Relaxed structures from a DFT study of these cases:
- an O vacancy with added 2 F near the interface of amorphous ZrO2 on amorphous Al2O3
- an O vacancy near the interface of amorphous ZrO2 on amorphous Al2O3

They can include metastable forms and reference structures, such as a clean host or a free molecule. Learned potentials proposed many of the starting structures, and made any amorphous part.

A periodic cell (Al52F2O157Zr40), relaxed in r2SCAN:
251
Lattice="11 0 0 0 11 0 0 0 23.5601" pbc="T T T"
O 0.703 4.507 0.131
Al 3.265 7.131 0.098
Zr 0.013 6.557 0.151
Zr 4.629 2.239 0.43
Zr 1.107 9.46 0.388
O 9.609 3.088 0.51
O 7.09 7.27 0.462
O 2.304 0.141 0.577
O 3.715 5.401 0.551
Zr 8.134 1.77 0.823
O 10.095 8.283 1.044
Zr 8.034 8.922 1.085
Zr 4.479 9.974 1.061
O 1.667 7.543 1.257
O 4.373 7.756 1.43
O 8.62 10.92 1.386
O 7.416 4.991 1.586
O 0.847 1.942 1.66
O 6.309 9.822 1.783
Zr 5.329 5.77 1.883
O 4.334 1.048 1.99
O 4.983 3.647 2.014
O 10.217 5.865 2.105
Zr 10.995 3.811 2.158
O 0.742 9.803 2.39
O 6.947 1.592 2.546
O 3.313 9.846 2.717
Zr 2.066 0.583 2.765
O 1.611 4.318 3.074
Zr 10.622 8.039 3.057
O 8.49 8.932 3.131
Zr 2.974 7.909 3.282
Zr 8.252 5.325 3.41
O 3.933 6.106 3.385
O 6.635 6.71 3.357
Zr 7.403 10.782 3.505
Zr 5.187 2.342 3.592
O 9.476 3.597 3.564
O 1.237 7.077 3.908
O 9.101 0.742 4.146
O 3.295 1.547 4.115
O 6.914 3.901 4.223
O 9.36 6.933 4.393
O 0.974 0.731 4.471
O 6.008 9.521 4.459
Zr 2.673 4.951 4.627
O 4.38 3.816 4.756
Zr 7.426 7.934 4.875
O 6.541 1.35 5.045
Zr 8.344 2.485 5.009
O 10.848 8.947 4.974
O 3.403 8.381 5.2
Zr 10.391 10.836 5.506
O 1.784 3.361 5.641
O 8.397 9.739 5.621
O 7.47 5.96 5.697
Zr 2.349 1.388 5.983
Zr 5.773 4.715 6.042
O 1.552 5.888 6.139
Zr 10.857 7.136 6.066
Zr 4.768 9.462 6.171
O 4.18 0.439 6.301
O 10.009 1.934 6.282
O 10.144 5.154 6.278
O 4.115 5.906 6.346
O 7.686 3.418 6.716
O 6.497 8.31 6.677
O 1.3 10.845 6.774
Zr 0.69 4.094 7.192
O 4.868 3.281 7.337
O 1.068 8.082 7.438
Zr 8.449 5.227 7.514
Zr 5.716 1.445 7.609
Zr 2.845 6.897 7.605
O 9.332 7.357 7.617
Zr 7.802 9.7 7.583
O 9.908 10.45 7.565
O 7.751 0.811 7.733
O 1.549 2.31 7.928
O 6.405 5.269 7.977
O 3.753 8.72 8.003
O 5.805 10.342 7.955
Zr 9.544 1.597 8.271
O 9.985 3.702 8.414
Zr 0.728 9.874 8.449
O 1.439 5.457 8.527
O 3.967 1.015 8.852
Zr 5.172 4.235 9.256
O 3.93 6.02 9.267
O 6.165 2.417 9.412
O 8.662 5.588 9.519
O 8.396 9.294 9.517
O 10.96 0.711 9.552
Zr 4.298 10.094 9.56
Zr 2.237 1.791 9.802
O 3.213 3.649 9.836
O 2.17 10.45 9.808
Zr 9.461 7.452 9.886
O 0.054 8.703 10.046
O 8.946 2.185 10.154
O 5.795 8.512 10.219
O 2.279 7.43 10.279
Zr 2.063 5.332 10.437
F 6.164 5.832 10.498
O 0.815 3.677 10.602
Zr 9.619 4.066 10.591
O 5.849 10.937 10.665
Zr 4.362 7.28 10.879
O 10.694 6.067 11.071
Zr 7.287 9.616 11.205
O 3.705 1.439 11.442
Zr 5.66 1.819 11.376
O 5.373 3.836 11.398
O 3.65 9.139 11.43
Zr 10.135 0.905 11.504
O 8.399 7.764 11.581
Zr 1.546 8.999 11.566
O 1.273 1.449 11.774
O 8.149 0.417 11.963
O 8.208 4.524 12.061
Al 6.487 4.933 12.147
O 3.365 5.983 12.156
O 10.188 2.81 12.301
O 10.898 10.117 12.295
Al 0.913 3.182 12.354
F 6.161 6.754 12.561
Al 10.858 6.286 12.84
Al 2.744 1.214 12.929
O 1.187 7.478 13.002
O 0.81 4.82 13.149
O 6.413 2.003 13.204
Al 7.742 7.43 13.242
O 7.149 9.146 13.227
O 2.089 10.46 13.363
O 2.257 2.899 13.528
Al 8.059 1.323 13.621
O 9.204 6.315 13.675
Al 2.815 6.609 13.781
O 4.21 0.64 13.918
O 9.814 0.775 13.851
O 6.658 4.764 13.946
Al 0.309 10.688 14.044
Al 8.412 4.568 14.068
O 3.557 8.212 14.161
Al 3.529 10.002 14.412
O 8.647 2.858 14.468
O 4.433 5.953 14.67
Al 5.579 1.387 14.77
Al 1.587 4.073 14.821
O 7.127 0.406 14.876
Al 6.925 9.651 14.915
O 6.851 7.391 14.964
O 0.868 1.202 15.05
Al 10.239 2.154 15.066
O 2.005 5.818 15.232
Al 4.929 7.602 15.216
Al 5.487 4.712 15.25
O 10.864 3.862 15.427
O 5.209 9.501 15.421
O 10.82 9.655 15.387
O 5.237 2.989 15.511
O 8.288 9.164 15.924
O 8.437 5.24 15.957
O 2.943 10.659 15.954
Al 2.193 1.281 16.217
O 2.388 3.148 16.166
Al 8.243 7.319 16.172
O 10.02 7.083 16.398
O 9.669 1.257 16.499
Al 9.355 10.455 16.549
Al 10.254 5.181 16.578
Al 0.083 8.476 16.679
O 5.199 0.867 16.766
O 4.386 7.46 16.896
Al 2.244 6.228 16.981
O 5.895 4.933 17.054
Al 4.369 10.303 17.07
Al 5.487 2.518 17.234
O 1.651 7.913 17.328
O 7.238 2.84 17.524
Al 7.67 4.644 17.494
O 0.72 5.478 17.524
Al 8.537 1.689 17.748
O 7.383 7.205 17.733
O 8.051 0.011 17.835
O 10.388 9.726 17.814
O 2.517 1.503 17.927
Al 2.55 3.356 17.948
O 3.213 5.17 18.041
O 9.574 4.34 18.07
Al 5.659 7.729 18.051
O 5.636 9.499 18.165
O 3.074 10.067 18.397
O 4.426 3.146 18.553
Al 4.925 5.021 18.612
Al 2.188 8.659 18.853
Al 7.03 10.203 18.972
O 1.17 3.528 19.116
Al 0.161 5.041 19.209
O 7.626 5.105 19.238
O 9.135 2.071 19.331
O 5.331 6.628 19.37
Al 10.714 10.372 19.432
Al 2.692 0.488 19.456
Al 8.031 6.92 19.482
O 9.768 6.819 19.645
O 0.871 0.628 19.748
Al 8.819 3.841 19.776
O 7.705 8.8 19.763
O 0.718 8.978 19.817
O 1.157 6.23 20.139
O 3.069 7.919 20.162
O 6.699 0.438 20.261
Al 1 2.307 20.388
O 5.332 4.446 20.416
O 2.756 2.003 20.453
Al 3.979 3.219 20.573
Al 0.04 7.542 20.58
O 9.447 10.783 20.564
Al 8.264 1.294 20.721
O 10.266 4.243 20.725
O 3.741 10.632 20.778
Al 2.705 6.309 21.008
O 7.839 3.059 21.065
Al 5.699 6.073 21.183
O 7.279 6.902 21.199
O 2.981 4.521 21.344
Al 3.959 8.872 21.4
Al 5.275 0.277 21.45
Al 7.246 8.634 21.469
O 5.067 2.221 21.581
O 5.668 9.351 21.683
Al 6.375 3.451 21.86
O 4.316 6.948 21.948
O 0.431 2.406 22.088
O 0.047 8.058 22.282
Al 9.507 10.62 22.326
O 8.442 1.005 22.479
Al 10.322 3.848 22.548
O 6.331 5.056 22.607
O 1.935 6.347 22.647
O 8.399 9.284 22.61
O 9.383 5.489 22.936
O 3.106 8.921 23.049
Al 2.468 4.538 23.111
O 0.051 10.953 23.061
O 5.093 0.338 23.226
O 2.747 2.764 23.429
Al 1.25 1.525 23.489
O 6.572 2.69 23.507
Al 7.713 5.71 23.509

A periodic cell (Al52F2O157Zr40, charge +1, net moment 1 μB), relaxed in r2SCAN:
251
Lattice="11 0 0 0 11 0 0 0 23.5601" pbc="T T T"
O 0.692 4.516 0.138
Zr 0.001 6.55 0.216
Zr 4.595 2.268 0.445
Zr 1.077 9.471 0.368
O 2.288 0.141 0.523
O 9.578 3.092 0.535
O 3.822 5.367 0.501
O 6.959 7.18 0.557
Zr 8.081 1.789 0.814
O 9.915 8.208 1.036
Zr 7.932 8.87 1.032
Zr 4.413 10 1.039
O 4.312 7.741 1.439
O 8.51 10.909 1.369
O 1.384 7.608 1.477
O 0.826 1.93 1.639
O 7.425 4.94 1.606
O 6.223 9.786 1.778
Zr 5.38 5.767 1.921
O 4.277 1.051 1.991
O 4.982 3.647 2.036
O 10.179 5.786 2.123
Zr 10.975 3.776 2.169
O 0.601 9.922 2.32
O 6.913 1.595 2.573
Zr 2.03 0.594 2.748
O 3.2 9.821 2.669
O 1.631 4.299 3.023
Zr 10.639 8.09 2.995
O 8.444 8.938 3.097
Zr 2.941 7.881 3.272
Zr 8.312 5.327 3.409
O 3.925 6.114 3.39
O 6.644 6.679 3.39
Zr 7.39 10.753 3.416
Zr 5.167 2.35 3.609
O 9.492 3.571 3.598
O 1.214 7.02 4.013
O 3.308 1.528 4.138
O 9.03 0.704 4.191
O 6.942 3.901 4.216
O 0.95 0.767 4.44
O 9.409 6.969 4.362
O 6.052 9.579 4.489
Zr 2.654 4.932 4.583
O 4.396 3.879 4.722
Zr 7.481 7.935 4.876
O 10.944 8.982 4.897
Zr 8.348 2.477 5.025
O 6.453 1.444 5.167
O 3.443 8.398 5.151
Zr 10.401 10.818 5.492
O 1.765 3.362 5.611
O 7.57 5.953 5.674
O 8.512 9.61 5.654
Zr 2.336 1.392 5.963
Zr 5.851 4.747 5.974
Zr 0.009 7.125 5.952
O 1.673 5.864 6.186
Zr 4.788 9.44 6.169
O 10.058 1.944 6.254
O 10.249 5.194 6.288
O 4.146 0.411 6.399
O 4.22 5.927 6.474
O 7.741 3.448 6.714
O 6.511 8.295 6.664
O 1.312 10.824 6.715
O 4.903 3.272 7.201
Zr 0.774 4.111 7.222
Zr 5.81 1.432 7.415
O 1.123 8.059 7.416
Zr 8.534 5.247 7.516
O 7.822 0.778 7.582
Zr 7.856 9.652 7.58
O 9.96 10.445 7.566
Zr 2.923 6.874 7.683
O 9.341 7.333 7.662
O 1.667 2.3 7.902
O 6.47 5.335 7.948
O 3.788 8.721 7.994
O 5.872 10.346 7.974
Zr 9.579 1.592 8.22
O 10.065 3.706 8.402
Zr 0.789 9.862 8.401
O 1.544 5.465 8.581
Zr 5.156 4.279 9.021
O 4.197 1.073 9.079
O 6.303 2.469 9.169
O 0.048 0.738 9.497
O 4.083 6.065 9.459
O 8.452 9.3 9.511
Zr 4.371 10.049 9.541
O 8.638 5.531 9.554
O 2.253 10.488 9.714
Zr 2.25 1.778 9.814
O 3.262 3.647 9.752
Zr 9.527 7.408 9.832
O 0.111 8.72 10.024
O 8.975 2.15 10.093
O 5.802 8.444 10.277
O 2.315 7.398 10.401
Zr 2.159 5.281 10.495
O 0.891 3.621 10.624
Zr 9.638 4.013 10.595
O 5.845 10.883 10.837
Zr 5.534 1.837 10.921
O 5.598 4.024 11.039
O 10.728 5.997 11.016
Zr 4.355 7.349 11.15
Zr 7.369 9.576 11.21
Zr 10.204 0.825 11.427
O 3.606 9.227 11.441
O 3.652 1.66 11.477
O 8.476 7.708 11.498
Zr 1.526 9.002 11.564
O 1.29 1.371 11.771
O 8.229 0.394 11.915
O 8.355 4.301 12.19
F 6.583 6.152 12.152
O 10.215 2.674 12.267
O 3.239 5.96 12.33
O 10.914 10.085 12.314
Al 0.906 3.124 12.366
Al 6.626 4.29 12.382
O 6.433 2.298 12.847
Al 10.779 6.22 12.783
Al 2.736 1.201 12.933
O 1.02 7.487 12.996
F 5.208 7.779 13.027
Al 7.732 7.261 13.11
O 0.733 4.768 13.166
O 7.424 9.074 13.181
O 2.1 10.484 13.448
Al 8.162 1.379 13.469
O 2.215 2.866 13.565
O 9.196 6.229 13.661
O 4.242 0.679 13.815
Al 2.497 6.725 13.806
O 9.824 0.73 13.891
O 6.667 4.568 14.128
Al 0.312 10.668 14.077
Al 8.483 4.543 14.206
Al 5.624 1.588 14.321
O 3.248 8.208 14.395
O 8.664 2.804 14.483
Al 3.594 10.012 14.453
O 7.021 0.518 14.601
Al 6.965 9.74 14.739
Al 1.538 4.063 14.822
O 4.468 5.836 14.8
O 6.927 7.24 14.822
Al 4.993 7.619 14.857
O 0.869 1.181 15.112
Al 10.239 2.1 15.109
O 5.271 9.445 15.088
O 1.938 5.801 15.246
Al 5.506 4.557 15.423
O 10.816 9.647 15.426
O 10.838 3.834 15.474
O 5.27 2.745 15.651
O 8.205 9.216 15.888
O 8.461 5.165 15.99
O 3.184 10.859 15.996
Al 8.238 7.347 16.061
Al 2.196 1.354 16.236
O 2.389 3.194 16.183
O 10 7.082 16.353
O 9.685 1.234 16.548
Al 10.232 5.175 16.611
O 4.494 7.254 16.591
Al 9.324 10.436 16.586
Al 0.062 8.459 16.696
Al 2.186 6.22 16.979
O 5.881 4.87 17.137
Al 5.542 2.376 17.441
O 1.647 7.91 17.359
Al 4.211 10.421 17.373
O 7.271 2.862 17.623
Al 7.67 4.704 17.57
O 0.673 5.516 17.565
O 7.411 7.092 17.635
O 8.013 0.032 17.811
O 5.368 0.687 17.782
Al 8.566 1.692 17.792
O 10.341 9.678 17.845
Al 5.683 7.564 17.876
O 2.49 1.528 17.954
Al 2.524 3.383 17.975
O 3.174 5.202 18.043
O 5.435 9.281 18.009
O 9.554 4.385 18.142
O 2.851 10.087 18.469
O 4.36 3.165 18.592
Al 4.863 4.981 18.654
Al 6.705 10.357 18.756
Al 2.058 8.636 18.93
O 1.131 3.56 19.121
Al 0.11 5.058 19.243
O 7.601 5.147 19.32
O 5.299 6.613 19.284
O 9.178 2.05 19.376
Al 7.98 7.008 19.447
Al 2.571 0.536 19.521
Al 10.628 10.374 19.453
O 7.489 8.902 19.56
O 9.703 6.911 19.67
O 0.76 0.665 19.752
Al 8.774 3.834 19.812
O 0.634 8.999 19.901
O 1.07 6.248 20.226
O 3.006 7.918 20.194
O 6.635 0.42 20.282
Al 0.871 2.349 20.396
O 5.246 4.467 20.438
O 2.64 2.036 20.508
Al 3.883 3.237 20.619
O 9.369 10.735 20.598
Al 8.21 1.249 20.709
Al 10.953 7.566 20.66
O 10.232 4.227 20.756
O 3.673 10.67 20.78
O 7.742 3.004 21.004
Al 2.643 6.322 21.05
Al 5.744 6.101 21.118
O 7.235 7.054 21.139
Al 7.175 8.799 21.296
O 2.896 4.549 21.374
Al 3.909 8.918 21.38
Al 5.218 0.316 21.459
O 4.99 2.246 21.6
O 5.589 9.403 21.693
Al 6.324 3.461 21.835
O 4.344 6.948 21.899
O 0.37 2.407 22.116
O 0.049 8.072 22.357
Al 9.439 10.618 22.362
O 8.407 1.028 22.485
O 6.42 5.083 22.508
Al 10.302 3.859 22.582
O 8.291 9.29 22.577
O 1.983 6.406 22.762
O 9.373 5.502 22.953
O 3.102 8.891 23.058
O 10.998 10.942 23.067
O 5.074 0.374 23.24
Al 2.462 4.554 23.155
O 2.716 2.779 23.445
Al 1.228 1.527 23.471
O 6.534 2.73 23.499
Al 7.709 5.683 23.541
Al 3.489 7.092 23.535

A periodic cell (Al52F2O157Zr40, charge +1, net moment 1 μB), relaxed in r2SCAN:
251
Lattice="11 0 0 0 11 0 0 0 23.5601" pbc="T T T"
O 0.683 4.503 0.138
Al 3.27 7.121 0.067
Zr 0 6.547 0.167
Zr 4.604 2.28 0.423
Zr 1.085 9.453 0.366
O 9.586 3.099 0.524
O 3.716 5.399 0.533
O 2.294 0.137 0.561
O 7.032 7.202 0.562
Zr 8.102 1.795 0.813
O 10.052 8.274 1.044
Zr 7.996 8.882 1.037
Zr 4.448 9.983 1.013
O 1.622 7.537 1.29
O 4.346 7.769 1.401
O 8.549 10.923 1.412
O 7.431 4.95 1.603
O 0.828 1.923 1.655
O 6.274 9.791 1.746
Zr 5.353 5.803 1.865
O 4.308 1.088 1.986
O 4.994 3.679 2
Zr 10.983 3.783 2.15
O 10.204 5.848 2.115
O 0.752 9.793 2.385
O 6.944 1.616 2.596
O 3.326 9.863 2.7
Zr 2.075 0.584 2.752
O 1.622 4.299 3.029
Zr 10.636 8.036 3.038
O 8.474 8.922 3.103
Zr 2.953 7.926 3.238
Zr 8.284 5.328 3.403
O 3.924 6.15 3.362
O 6.631 6.683 3.383
Zr 7.399 10.761 3.391
Zr 5.165 2.388 3.581
O 9.482 3.576 3.574
O 1.244 7.021 3.93
O 3.309 1.553 4.134
O 9.024 0.691 4.228
O 6.937 3.91 4.219
O 0.959 0.742 4.442
O 9.396 6.954 4.388
O 6.061 9.594 4.476
Zr 2.635 4.992 4.564
O 4.382 3.917 4.684
Zr 7.46 7.939 4.872
O 10.937 8.953 4.939
Zr 8.35 2.483 5.018
O 6.431 1.476 5.18
O 3.428 8.408 5.153
Zr 10.409 10.806 5.51
O 1.782 3.394 5.613
O 7.547 5.964 5.682
O 8.521 9.58 5.675
Zr 2.32 1.413 5.953
Zr 5.82 4.768 5.953
Zr 10.924 7.135 6.033
Zr 4.771 9.46 6.146
O 1.615 5.902 6.171
O 10.065 1.963 6.262
O 10.213 5.157 6.269
O 4.123 0.433 6.388
O 4.179 5.944 6.43
O 7.727 3.442 6.716
O 6.488 8.313 6.66
O 1.297 10.849 6.747
O 4.88 3.304 7.187
Zr 0.755 4.116 7.206
Zr 5.797 1.46 7.362
O 1.115 8.083 7.439
Zr 8.515 5.23 7.51
O 7.811 0.796 7.566
Zr 2.896 6.899 7.645
Zr 7.826 9.684 7.574
O 9.941 10.455 7.585
O 9.407 7.29 7.656
O 1.648 2.321 7.906
O 6.449 5.358 7.931
O 3.773 8.741 7.979
O 5.848 10.382 7.951
Zr 9.562 1.613 8.223
O 10.042 3.722 8.423
Zr 0.768 9.871 8.423
O 1.548 5.464 8.562
Zr 5.162 4.301 9.016
O 4.16 1.087 9.083
O 6.275 2.484 9.133
O 4.083 6.101 9.422
O 0.038 0.76 9.499
O 8.6 5.553 9.548
O 8.417 9.248 9.489
Zr 4.358 10.053 9.521
Zr 2.215 1.788 9.818
O 3.272 3.659 9.755
O 2.236 10.475 9.755
Zr 9.499 7.406 9.865
O 0.086 8.723 10.046
O 8.931 2.15 10.101
O 5.782 8.462 10.22
O 2.299 7.392 10.408
Zr 2.148 5.273 10.48
O 0.874 3.636 10.635
Zr 9.57 4.028 10.61
O 5.851 10.917 10.796
Zr 5.469 1.853 10.857
O 5.647 4.061 11.035
O 10.679 6.022 11.057
Zr 4.373 7.317 11.09
Zr 7.334 9.576 11.196
Zr 10.201 0.815 11.432
O 3.656 9.19 11.438
O 3.602 1.68 11.47
O 8.41 7.709 11.539
Zr 1.549 9.001 11.57
O 1.248 1.371 11.78
O 8.28 0.283 11.938
O 10.148 2.705 12.241
O 8.257 4.445 12.175
O 3.294 5.902 12.261
O 10.937 10.073 12.33
Al 0.847 3.138 12.377
F 6.105 6.64 12.365
Al 6.571 4.058 12.486
O 6.581 2.221 12.737
Al 10.791 6.259 12.824
Al 2.712 1.206 12.935
O 1.105 7.476 13.026
Al 7.65 7.282 13.136
O 0.722 4.788 13.184
O 7.117 9.048 13.158
Al 8.167 1.369 13.467
O 2.122 10.45 13.458
O 2.097 2.816 13.593
O 4.268 0.647 13.742
O 9.181 6.299 13.694
Al 2.621 6.663 13.742
F 4.67 3.394 13.751
O 9.852 0.754 13.877
O 3.597 8.145 14.06
Al 0.325 10.661 14.095
Al 5.557 1.711 14.248
O 6.707 4.63 14.153
Al 8.492 4.593 14.221
Al 3.675 10.025 14.404
O 8.684 2.835 14.454
O 6.974 0.556 14.561
Al 6.917 9.803 14.745
Al 1.551 4.062 14.838
O 4.506 5.835 14.76
O 6.87 7.25 14.86
Al 10.248 2.109 15.121
Al 5.036 7.588 15.066
O 0.866 1.139 15.17
O 2.052 5.806 15.222
O 5.269 9.439 15.243
Al 5.381 4.34 15.305
O 10.812 9.615 15.413
O 10.86 3.834 15.492
O 5.376 2.572 15.816
O 8.203 9.231 15.823
O 8.484 5.171 16.013
O 3.224 10.845 15.962
Al 8.217 7.36 16.086
Al 2.234 1.336 16.233
O 2.449 3.184 16.166
O 9.979 7.089 16.399
O 9.648 1.228 16.532
Al 10.252 5.185 16.638
Al 9.31 10.428 16.583
O 4.33 7.231 16.683
Al 0.061 8.453 16.707
Al 2.299 6.238 16.977
O 5.837 4.827 17.061
O 1.652 7.91 17.334
Al 4.243 10.38 17.353
Al 5.593 2.294 17.546
Al 7.61 4.684 17.52
O 0.751 5.501 17.514
O 7.336 7.124 17.626
O 7.301 2.853 17.715
O 8.008 0.009 17.826
Al 8.582 1.666 17.825
O 10.34 9.685 17.834
O 5.379 0.62 17.915
O 2.545 1.519 17.944
Al 5.596 7.54 17.915
Al 2.568 3.366 17.967
O 3.206 5.154 18.067
O 5.431 9.247 18.053
O 9.633 4.386 18.163
O 2.858 10.077 18.433
Al 4.907 4.937 18.65
O 4.398 3.129 18.65
Al 6.69 10.347 18.793
Al 2.072 8.628 18.909
O 1.176 3.518 19.112
Al 0.175 5.005 19.196
O 7.609 5.146 19.256
O 5.282 6.57 19.314
O 9.215 2.044 19.394
Al 7.937 7.011 19.444
Al 10.65 10.367 19.444
Al 2.615 0.511 19.507
O 7.468 8.895 19.606
O 0.797 0.646 19.731
O 9.651 6.974 19.674
Al 8.804 3.852 19.785
O 0.653 8.991 19.88
O 1.078 6.254 20.145
O 3.032 7.906 20.158
O 6.67 0.417 20.326
Al 0.91 2.316 20.394
O 2.672 1.997 20.521
O 5.299 4.446 20.468
Al 3.915 3.21 20.606
Al 10.95 7.557 20.62
O 9.399 10.738 20.591
Al 8.239 1.262 20.729
O 10.264 4.241 20.744
O 3.715 10.632 20.758
O 7.791 3.037 21.025
Al 2.649 6.307 21.001
Al 5.688 6.098 21.178
O 7.204 7.017 21.16
O 2.92 4.529 21.338
Al 7.176 8.767 21.337
Al 3.922 8.873 21.39
Al 5.235 0.298 21.466
O 5.016 2.236 21.609
Al 6.343 3.47 21.832
O 5.596 9.379 21.758
O 4.284 6.95 21.934
O 0.382 2.393 22.108
O 0.032 8.069 22.322
Al 9.476 10.607 22.341
O 8.445 1.018 22.499
Al 10.307 3.847 22.555
O 6.362 5.08 22.584
O 8.327 9.284 22.585
O 1.909 6.352 22.657
O 9.372 5.497 22.939
O 3.056 8.914 23.036
Al 2.445 4.543 23.115
O 0.017 10.944 23.081
O 5.076 0.381 23.241
O 2.715 2.773 23.433
Al 1.233 1.52 23.482
O 6.56 2.716 23.496
Al 7.714 5.682 23.537
